DFT results

Bi2MgTe4 (C2/m); r2SCAN+rVV10; ρ: 6.81 g/cc; decomposition energy (negative if stable): 22 meV/atom; atomisation energy per atom: 2.88 eV/atom
Hf3Zr2Hg2C2N2 (R-3m); r2SCAN; ρ: 11.91 g/cc; atomisation energy per atom: 6.29 eV/atom; density of states at the Fermi level: 0.183 per eV per atom
BaAcSiO$_{3}$N (Pnma); r2SCAN; ρ: 6.97 g/cc; atomisation energy per atom: 6.24 eV/atom
Na$_{18}$LiMg$_{17}$RhBi$_{17}$ (Pm); r2SCAN+rVV10; ρ: 4.95 g/cc; decomposition energy (negative if stable): 52 meV/atom; atomisation energy per atom: 2.36 eV/atom; density of states at the Fermi level: 0.19 per eV per atom
Ag2TeCl6 (R-3); r2SCAN+rVV10; ρ: 4.11 g/cc; decomposition energy (negative if stable): 21 meV/atom; atomisation energy per atom: 2.58 eV/atom
PdCuIn$_{2}$ (P6$_{3}$/mmc); rev-vdW-DF2; ρ: 8.93 g/cc; decomposition energy (negative if stable): 159 meV/atom; density of states at the Fermi level: 0.24 per eV per atom
Sc$_{9}$ThN$_{10}$ (Cmmm); r2SCAN; ρ: 5.30 g/cc; decomposition energy (negative if stable): 71 meV/atom; atomisation energy per atom: 6.57 eV/atom; density of states at the Fermi level: 0.11 per eV per atom
Li$_{2}$TiSnO$_{2}$(AsO$_{4}$)$_{2}$ (P2$_{1}$/m); r2SCAN+rVV10; ρ: 4.36 g/cc; decomposition energy (negative if stable): 33 meV/atom; atomisation energy per atom: 4.94 eV/atom
Nb$_{40}$W$_{8}$Os$_{16}$O (P$\bar{4}$m2), ISPIN = 1; r2SCAN; ρ: 12.65 g/cc; atomisation energy per atom: 7.26 eV/atom; density of states at the Fermi level: 0.446 per eV per atom
SnTe (P6$_{3}$/mmc); r2SCAN+rVV10; ρ: 6.39 g/cc; decomposition energy (negative if stable): 23 meV/atom; atomisation energy per atom: 3.25 eV/atom; density of states at the Fermi level: 0.01 per eV per atom; vs experiment: SnTe (Fm-3m): cohesive energy = 568 kJ/mol (heats of formation); SnTe (rock salt, Fm-3m): density = 6383 kg/m³ (300 K)
ScReRu2Si4 (P-1); r2SCAN; ρ: 7.79 g/cc; decomposition energy (negative if stable): 104 meV/atom; atomisation energy per atom: 5.98 eV/atom
Ti$_{2}$O$_{3}$ (Immm); r2SCAN; ρ: 4.55 g/cc; decomposition energy (negative if stable): -18 meV/atom; atomisation energy per atom: 6.74 eV/atom; density of states at the Fermi level: 0.49 per eV per atom; vs experiment: Ti2O3 (R-3c): cohesive energy = 6.666 eV per atom; Ti2O3 (corundum type, R-3c): density = 4.58 g/cm³ (298 K)
Fe4AlSb2 (I4/mcm); r2SCAN; ρ: 7.46 g/cc; decomposition energy (negative if stable): 272 meV/atom; atomisation energy per atom: 3.75 eV/atom; density of states at the Fermi level: 0.69 per eV per atom
Ca$_{3}$LaFe$_{8}$As$_{8}$ (P4/mmm); r2SCAN; ρ: 5.81 g/cc; decomposition energy (negative if stable): 25 meV/atom; atomisation energy per atom: 4.14 eV/atom; density of states at the Fermi level: 0.29 per eV per atom
LiCu$_{2}$TaSe$_{4}$ (P$\bar{4}$2m); r2SCAN; ρ: 5.23 g/cc; decomposition energy (negative if stable): 0 meV/atom; atomisation energy per atom: 4.22 eV/atom
NaCl-type BaTe; r2SCAN+rVV10; ρ: 5.08 g/cc; decomposition energy (negative if stable): -314 meV/atom; atomisation energy per atom: 4.46 eV/atom; vs experiment: density = 5.13 g/cm³ (298 K), cohesive energy = 707 kJ/mol (heats of formation)
Pt3B (P6322); r2SCAN; ρ: 18.12 g/cc; decomposition energy (negative if stable): 51 meV/atom; atomisation energy per atom: 5.97 eV/atom; density of states at the Fermi level: 0.32 per eV per atom
LiSc$_{7}$Ta$_{4}$WC$_{9}$F$_{6}$ (Cm); r2SCAN; ρ: 7.18 g/cc; decomposition energy (negative if stable): 9 meV/atom; atomisation energy per atom: 6.90 eV/atom; density of states at the Fermi level: 0.07 per eV per atom
Zn2Ti3O8 (P63mc); r2SCAN+rVV10; ρ: 4.77 g/cc; decomposition energy (negative if stable): 37 meV/atom; atomisation energy per atom: 5.98 eV/atom; vs experiment: ZnTi1.5O4 (alloy, spinel, Fd-3m): density = 4.52 g/cm³ (X-ray density)
MgC$_{2}$ (P4$_{2}$/mnm); r2SCAN+rVV10; ρ: 2.12 g/cc; decomposition energy (negative if stable): 313 meV/atom; atomisation energy per atom: 5.43 eV/atom; vs experiment: density = 2.07 g/cm³ (tetragonal)
NaTh$_{2}$N$_{3}$ (P6$_{3}$/mmc); r2SCAN; ρ: 8.25 g/cc; decomposition energy (negative if stable): 71 meV/atom; atomisation energy per atom: 5.99 eV/atom
NbN (P$\bar{6}$2m); r2SCAN; ρ: 7.75 g/cc; decomposition energy (negative if stable): -103 meV/atom; atomisation energy per atom: 6.95 eV/atom; density of states at the Fermi level: 0.12 per eV per atom; vs experiment: NbN (phase not stated): density = 8470 kg/m³, or 8.47 g/cm³, cohesive energy = 7.51 eV per atom
rhombohedral Bi$_{2}$Te$_{3}$ (R$\bar{3}$m); r2SCAN+rVV10; ρ: 7.59 g/cc; decomposition energy (negative if stable): -64 meV/atom; atomisation energy per atom: 2.79 eV/atom; vs experiment: density = 7.86 g/cm³ (tetradymite structure, from X-ray cell), cohesive energy = 2.34 eV per atom (heats of formation)
defect chalcopyrite CdAl2S4 (I-4); r2SCAN+rVV10; ρ: 3.14 g/cc; decomposition energy (negative if stable): -30 meV/atom; atomisation energy per atom: 4.17 eV/atom; vs experiment: density = 3.06 g/cm³ (thiogallate)